Calculated properties

Within PET-MAD-S 1.6 (machine-learned potential), CsCuF6 [R-3] is found to have a G_VRH of 3.76 GPa, a Young's modulus (Voigt–Reuss–Hill average) of 10.19 GPa, an elastic modulus C11 of 26.69 GPa, an elastic modulus C12 of 7.08 GPa, an elastic modulus C13 of 3.39 GPa and an elastic modulus C33 of 25.34 GPa.